First-principles data

ScTa5Ru6 (space group Cmmm, orthorhombic) by r²SCAN -> total magnetic moment per atom 0.1 μB/atom
V2Rh9Zn (space group P4/mmm, tetragonal) by r²SCAN -> total magnetic moment per atom 0.0 μB/atom
MnGeI4 (space group C2/m, monoclinic) by r2SCAN+U+rVV10 -> total magnetic moment per atom 0.0 μB/atom
KLiVCl6 (space group C2, monoclinic) by r2SCAN+U+rVV10 -> total magnetic moment per atom 0.1 μB/atom
VMnAlB2 (space group Amm2) by r²SCAN -> total magnetic moment per atom 0.0 μB/atom
RbAgUTe3 (space group Cmcm, orthorhombic) by r2SCAN+rVV10 -> total magnetic moment per atom 0.0 μB/atom
AgPdO3 (space group Cmmm, orthorhombic) by r²SCAN -> total magnetic moment per atom 0.1 μB/atom
Na2Ag2PuTe4 (space group C2/m, monoclinic) by r2SCAN+rVV10 -> total magnetic moment per atom 0.0 μB/atom
La2MgNi16 (space group R3m) by r²SCAN -> total magnetic moment per atom 0.4 μB/atom
Y4AuTe (space group Pnma) by r²SCAN -> total magnetic moment per atom 0.2 μB/atom
Ba10CuZn4W5O30 (space group C2/m, monoclinic) by r²SCAN -> total magnetic moment per atom 0.0 μB/atom
Ti4NbRu (space group C2/m, monoclinic) by r²SCAN -> total magnetic moment per atom 0.0 μB/atom
TiPdP (space group Pnma, orthorhombic) by r²SCAN -> total magnetic moment per atom 0.3 μB/atom
HgTiI3 (space group P-6c2, hexagonal) by r2SCAN+U+rVV10 -> total magnetic moment per atom 0.0 μB/atom
Ti6InSi (space group P-6m2, hexagonal) by r²SCAN -> total magnetic moment per atom 0.0 μB/atom
CaLaMo2O8 (space group I-4) by r2SCAN+U -> total magnetic moment per atom 0.0 μB/atom
K2NaPu3O12 (space group R-3m, rhombohedral) by r²SCAN -> total magnetic moment per atom 0.1 μB/atom
Y9Al3O2 (space group P-3m1, trigonal) by r²SCAN -> total magnetic moment per atom 0.2 μB/atom
YSc4Zn5 (space group P4/mmm) by r²SCAN -> total magnetic moment per atom 0.0 μB/atom
Mn3Fe2Cr(PO4)6 (space group P1) by r2SCAN+U -> total magnetic moment per atom 0.4 μB/atom
Ti6InSn (space group Pm-3) by r²SCAN -> total magnetic moment per atom 0.9 μB/atom
Tl2MnU2Se6 (space group C2/m, monoclinic) by r2SCAN+rVV10 -> total magnetic moment per atom 0.8 μB/atom
SrCuH2F8 (space group P-1, triclinic) by r²SCAN -> total magnetic moment per atom 0.0 μB/atom
Mn3GaC (space group Pm-3m, cubic) by r²SCAN -> total magnetic moment per atom 0.0 μB/atom [experiment: saturation moment per atom 0.852 μB (cubic perovskite, ferromagnetic cubic phase)]